Simulation summary

crystal & symmetry & case & theory & result \\
\hline
monoclinic MoSeTe$_{3}$V & C2/m, No. 12 & two-dimensional structure, 3 layers & rVV10 & electronic density of states near the Fermi level (within about 0.2 eV) 0.720 states/eV per atom \\
rhombohedral Al$_{4}$C$_{6}$Hf$_{2}$Zr & R$\bar{3}$m, No. 166 & neutral Zr antisite on the Hf site (Zr$_{\mathrm{Hf}}$), 52-atom cell, from the pure elements & PBEsol & formation enthalpy 0.10 eV \\
monoclinic AuCuK$_{4}$P$_{2}$ & C2/m, No. 12 & - & MACE-MPA-0 (machine-learned potential) & B$_{0}$ 21 GPa \\
In2AlNAs2 & P3m1 & - & r2SCAN+D3(BJ)-ATM & formation energy from the elements -0.19 eV atom⁻¹ \\